Calculated properties

## V_O + 2H defect close to the HfO2/GaN(0001) interface, 0.8 Å into amorphous HfO2 from interface 1 (Ga face, (0001), of GaN)
r²SCAN results
remark: one site in one model; includes a wider rearrangement of the stack; the same calculation in HSE06 missed its lab check
transition level above valence band of GaN (+2/0): 2.05 eV

## Al(111) (clean surface), Si atom (bonded to 4 O) of intact adsorbed Si(OEt)4, surface coverage 0.91 nm⁻²
r2SCAN on r2SCAN+rVV10 geometries results
Bader charge of Si (ground state): 3.18 e

## O diffusion along the coincidence interface of Ir(111) with N-terminated wurtzite AlN(000-1), coincidence-site match of 4:3 surface cells, θ = 30°, AlN strain 1%, 1%
GGA-PBEsol results
remark: the same calculation in r2SCAN missed its lab check; an idealized interface; metastable, as the host can rebuild around the defect
activation energy including any defect formation (along [-101]): 0.81 eV
activation energy including any defect formation (along [1-21]): 0.81 eV
activation energy in the easiest direction minus the bulk's: -1.84 eV
activation energy in the easiest direction minus the bulk's, plus the segregation energy: -4.07 eV

## β-Si3N4(0001) functionalized with NH2 at 6.0/nm² and NH at 6.0/nm², band of the N-H stretch of weakly hydrogen-bonded NH bonded to two Si (one mode per cell) at the reacting site before the step N-HfCl3* + N2H4 → N-HfCl2(NHNH2)* + HCl (earlier: HfCl4 binds at N-H and loses Cl as HCl), 1.5 nm² supercell
rev-vdW-DF2 results
remark: such values missed their lab check in r2SCAN+rVV10
harmonic wavenumber: 3240 cm-1